Computed values

Formula, Space group, Case, Functional, Mean electron effective mass [electron masses]
MgZn4Se2Te3, R3m, +1% uniaxial strain along [11-20], GGA-PBEsol, 0.10
WMo₂S₆, -, "2D sheet, +1.5% in-plane biaxial strain", HSE, 0.31
tetragonal La₃Ta₂N₅O₂, I4/mmm, -, GGA-PBEsol, 0.13
monoclinic CsZn₂I₅, C2, -, LDA, 0.34